Computed values

Calculations on Cs2PdSeTe (Cm) with HSE06 yield a calculated widest gap near the Fermi level of 1.601 eV and a calculated gap between filled and empty levels of 1.601 eV.